OFR2 gives Ru2CuAl6 in C2/m, No. 12 (atomic ordering with C2/m symmetry) (remark: doubtful: it includes the strain energy of another functional's geometry) an energy relative to the Immm order of -1.704 meV/atom.
SevenNet-l3i5 (machine-learned potential) predicts that Lu2SSe2 in Imm2 has an energy relative to the Immm order of -7.727 meV/atom.
r2SCAN predicts that Ba2SrO3 in C2/m, No. 12 (atomic ordering with C2/m symmetry) has an energy relative to the Immm order of -0.681 meV/atom.
SCAN predicts that NaIn2Br3 in C2/m, No. 12 (ordered, space group C2, 50% unlike pairs) (remark: doubtful: it includes the strain energy of another functional's geometry) has an energy relative to the Immm order of 0.548 meV/atom.
HSE06 predicts that Na2GaI3 in C2/c, No. 15 has an energy relative to the Immm order of -0.399 meV/atom.
mBEEF gives AgGe2Te3 in C2/m, No. 12 (atomic ordering with C2/m symmetry) (remark: doubtful: it includes the strain energy of another functional's geometry) an energy relative to the Immm order of 0.201 meV/atom.
HSE06 predicts that Sr2CaMgCl8 in Cmmm, No. 65 has an energy relative to the Immm order of -2.568 meV/atom.
WC predicts that CaMg2S3 in C2/m (remark: doubtful: it includes the strain energy of another functional's geometry) has an energy relative to the Immm order of -8.893 meV/atom.
B1WC predicts that SrCa2Te3 in C2/m, No. 12 (atomic ordering with C2/m symmetry) (remark: doubtful: it includes the strain energy of another functional's geometry) has an energy relative to the Immm order of -2.719 meV/atom.
r2SCAN predicts that Cd2SnS3 in C2/c, No. 15 has an energy relative to the Immm order of -10.71 meV/atom.